First-principles data

Q: What does r²SCAN give for 6H-SiC in P63mc (+3% uniaxial strain along [0001], other dimensions held)?
A: The hole eff. mass (directional harmonic avg.) is 0.661 mₑ, the E(ε) − E(0) is 15.59 meV/atom and the applied uniaxial stress (σ > 0 for tension) is 16.10 GPa.
Experiment gives unstrained SiC (6H, P63mc) a hole mass of 1 m_e (single overall value).

Task: estimate the PBEsol result for rock-salt rubidium iodide in Fm-3m (external pressure of 4 GPa).
Answer: hole eff. mass (directional harmonic avg.) 0.759 mₑ, elastic stiffness c11 74.97 GPa, elastic stiffness c12 6.50 GPa and elastic stiffness c44 0.12 GPa
As measured, RbI (Fm-3m) at ambient pressure has a C44 of 2.8 GPa (295 K). As measured, RbI (NaCl structure, Fm-3m) at ambient pressure has a C12 of 3.6 GPa (single crystal, 4.2 K, adiabatic). As measured, RbI (rock-salt, Fm-3m) at ambient pressure has a C11 of 25.6 GPa (single crystal, 300 K).

Q: What does PBE give for tetragonal rutile stannic oxide (ε_biax = +2.25% in the (001) plane)?
A: The hole eff. mass (directional harmonic avg.) is 1.506 mₑ, the E(ε) − E(0) is 9.780 meV/atom and the mean in-plane stress σ∥ (positive = tensile) is 5.550 GPa.

Task: estimate the PBEsol result for HfSiC2 in R3m (uniaxial [0001] strain of +2%) (remark: doubtful).
Answer: hole eff. mass (directional harmonic avg.) 1.153 mₑ

Q: What does PBE+rVV10L give for the magnesium zinc oxide MgZnO2 in P-4m2 (ε_biax = -2% in the (100) plane)?
A: The hole eff. mass (directional harmonic avg.) is 0.817 mₑ, the E(ε) − E(0) is 6.581 meV/atom and the mean in-plane stress σ∥ (positive = tensile) is -4.121 GPa.

Q: What does LDA give for the rubidium lithium iodide RbLi3I4 in Pm-3m?
A: The hole eff. mass (directional harmonic avg.) is 0.706 mₑ.

Task: estimate the r²SCAN result for AlBN2 in P-4m2 (ε_biax = -2% in the (110) plane).
Answer: hole eff. mass (directional harmonic avg.) 0.704 mₑ, E(ε) − E(0) 10.41 meV/atom and mean in-plane stress σ∥ (positive = tensile) -10.51 GPa

Q: What does LDA give for Ba2Cl3F in Pn-3m (remark: doubtful)?
A: The hole eff. mass (directional harmonic avg.) is 1.073 mₑ.

Q: What does r²SCAN+rVV10 give for Rb2Sb2Al2O7 in P-3m1?
A: The hole eff. mass (directional harmonic avg.) is 3.865 mₑ.

Q: What does PW91 give for BN (boron nitride) in F-43m (ε_biax = +0.5% in the (111) plane)?
A: The hole eff. mass (directional harmonic avg.) is 0.527 mₑ, the E(ε) − E(0) is 0.866 meV/atom and the mean in-plane stress σ∥ (positive = tensile) is 5.050 GPa.

Q: What does PW91 give for Na2Te in Fm-3m?
A: The hole eff. mass (directional harmonic avg.) is 0.605 mₑ.

Q: What does PBEsol give for CaAlSiH in P3m1 (-3% biaxial strain in the (0001) plane, other dimensions held) (remark: doubtful: the gap is so narrow that the bands may be inverted)?
A: The hole eff. mass (directional harmonic avg.) is 0.256 mₑ.

Q: What does PBEsol give for CuAu-ordered GaAlAs2?
A: The hole eff. mass (directional harmonic avg.) is 0.161 mₑ, the VRH shear modulus G is 41.09 GPa, the modulus of elasticity (Hill average) is 103.3 GPa, the isotropic Poisson ratio (VRH) is 0.257 and the empirically predicted hardness HV is 6.205 GPa.

Q: What does PBE+D3(BJ) give for alpha-quartz silicon dioxide (ε_biax = +1% in the (0001) plane) (remark: doubtful)?
A: The hole eff. mass (directional harmonic avg.) is 3.360 mₑ.

Q: What does PBE+D3 give for the magnesium mercury sulfide MgHgS2 in P-4m2 ((001) in-plane biaxial strain of +2%, no out-of-plane cell relaxation)?
A: The hole eff. mass (directional harmonic avg.) is 0.377 mₑ, the E(ε) − E(0) is 7.519 meV/atom and the mean in-plane stress σ∥ (positive = tensile) is 2.370 GPa.

Task: estimate the LDA (VWN) result for ScInAlN3 in P3m1.
Answer: hole eff. mass (directional harmonic avg.) 0.706 mₑ